Computed values

Na2Ag3Zn [R-3m]
functional: DFT-r2SCAN
g(E_F): 0.27 per eV per atom

SrCu2Ga [P63/mmc]
functional: DFT-r2SCAN
EFG tensor eigenvalue V_zz for Sr: -7.56 ×10²¹ V/m²
η of the EFG at Sr: 0.00
Sr NQCC (absolute value): 55.8 MHz
max. NQR freq. (Sr): 9.29 MHz
EFG tensor eigenvalue V_zz for Cu: 6.40 ×10²¹ V/m²
η of the EFG at Cu: 0.00

Ni2RhCu [I4/mmm]
functional: DFT-r2SCAN
g(E_F): 0.96 per eV per atom

C6H4KN3O3S [P212121]
functional: r2SCAN+rVV10
ΔE_hull: 306 meV per atom
cohesive energy (E_coh): 4.95 eV atom⁻¹
density ρ: 1.96 g/cm³

Sc4Rh2Ag [R-3m]
functional: DFT-r2SCAN
remark: metallic, and in good metals electrons carry most of the heat
bulk modulus divided by modulus of rigidity: 3.19
longitudinal wave velocity: 4.96 km/s
transverse acoustic velocity: 2.33 km/s
Debye-averaged speed of sound: 2.62 km/s
θ_Debye: 291 K
κ_L,min: 0.74 W m-1 K-1

Ba4IrGa [C2/c]
functional: DFT-r2SCAN
5p orbital population per Ba atom (occupied states): 6.0
centroid of the occupied Ba 5p PDOS (E_F = 0): -14.15 eV
5d orbital population per Ir atom (occupied states): 8.8
centroid of the occupied Ir 5d PDOS (E_F = 0): -1.93 eV
4s orbital population per Ga atom (occupied states): 1.7
centroid of the occupied Ga 4s PDOS (E_F = 0): -5.40 eV

Ba8AuAs5 [I-4]
functional: r2SCAN+rVV10
rate of change of the band gap with pressure: -26.4 meV/GPa
calculated band gap volume deformation potential: 0.87 eV
calculated direct band gap deformation potential ∂E_g,dir/∂ln V: 0.67 eV
bulk modulus of elasticity: 32.8 GPa

Ca2Rh3Zn [R-3m]
functional: DFT-r2SCAN
ΔH_f: -0.50 eV atom⁻¹

Y(SO4)(OH) [P21/c]
functional: DFT-r2SCAN
11 component of the elastic stiffness tensor in Voigt notation: 153 GPa
12 component of the elastic stiffness tensor in Voigt notation: 55.8 GPa
13 component of the elastic stiffness tensor in Voigt notation: 55.7 GPa
22 component of the elastic stiffness tensor in Voigt notation: 97.3 GPa
23 component of the elastic stiffness tensor in Voigt notation: 23.5 GPa
33 component of the elastic stiffness tensor in Voigt notation: 142 GPa

Tl4MnI7 [P21/m]
functional: r2SCAN+U+rVV10
average partial charge on thallium by Bader partitioning: 0.61 e
average partial charge on manganese by Bader partitioning: 1.17 e
average partial charge on iodine by Bader partitioning: -0.52 e

Dy2Ir3Ge5 [Ibam]
functional: DFT-r2SCAN
remark: metallic, and in good metals electrons carry most of the heat
bulk modulus divided by modulus of rigidity: 2.73
longitudinal wave velocity: 4.44 km/s
transverse acoustic velocity: 2.20 km/s
Debye-averaged speed of sound: 2.47 km/s
θ_Debye: 281 K
κ_L,min: 0.72 W m-1 K-1

Sr2Rh3IrGe4 [P-4m2]
functional: DFT-r2SCAN
mean atomic volume: 19.1 Å^3/atom

Sr2CuAu6Al [C2/m]
functional: DFT-r2SCAN
mean atomic volume: 22.8 Å^3/atom

Na3Eu(CO3)3 [Ama2]
functional: DFT-r2SCAN
bulk modulus divided by modulus of rigidity: 2.00
longitudinal wave velocity: 5.48 km/s
transverse acoustic velocity: 3.00 km/s
Debye-averaged speed of sound: 3.35 km/s
θ_Debye: 433 K
κ_L,min: 1.2 W m-1 K-1

Ba3Cu2O5 [Immm]
functional: DFT-r2SCAN
net spin moment: 0.00 μ_B/atom

Li3TbHo2Se6 [C2/m]
functional: DFT-r2SCAN
m_e*: 0.44 mₑ

V3(PO4)4 [P21/c]
functional: r2SCAN+U
bulk modulus divided by modulus of rigidity: 1.43
longitudinal wave velocity: 5.78 km/s
transverse acoustic velocity: 3.48 km/s
Debye-averaged speed of sound: 3.85 km/s
θ_Debye: 493 K
κ_L,min: 1.3 W m-1 K-1

K2LiTaO4 [I-4]
functional: DFT-r2SCAN
electron mass m* in the basal (ab) plane: 0.57 mₑ
electron effective mass along c: 0.65 mₑ

C12H7ClFN3 [P-1]
functional: r2SCAN+rVV10
11 component of the elastic stiffness tensor in Voigt notation: 22.4 GPa
12 component of the elastic stiffness tensor in Voigt notation: 9.0 GPa
13 component of the elastic stiffness tensor in Voigt notation: 7.9 GPa
22 component of the elastic stiffness tensor in Voigt notation: 14.4 GPa
23 component of the elastic stiffness tensor in Voigt notation: 9.0 GPa
33 component of the elastic stiffness tensor in Voigt notation: 41.5 GPa

Tl3Ba2PaO6 [C2/m]
functional: DFT-r2SCAN
ΔE_hull: 68 meV per atom
cohesive energy (E_coh): 5.17 eV atom⁻¹
density ρ: 8.28 g/cm³
formation energy per atom including spin-orbit coupling: -2.335 eV atom⁻¹

Ba3Y2O6 [I4/mmm]
functional: DFT-r2SCAN
ΔE(VB1–VB2): 0.04 eV

TaCo2B3 [Pnma]
functional: DFT-r2SCAN
mean atomic volume: 8.8 Å^3/atom

La3Pt2Sn7 [Cmmm]
functional: DFT-r2SCAN
intraband plasma frequency: 3.31 eV
r.m.s. Fermi speed: 5.93 ×10⁵ m/s
resistivity–mean free path product (ρλ): 28.5 ×10⁻¹⁶ Ω m²
lowest free-carrier plasma energy: 2.23 eV
largest intraband plasma frequency: 4.03 eV
resistivity–mean free path product along the best axis: 19.4 ×10⁻¹⁶ Ω m²

ScMgAg [P-62m]
functional: DFT-r2SCAN
ε_2^inter(3 eV): 7.1
ε_2^inter(5 eV): 9.0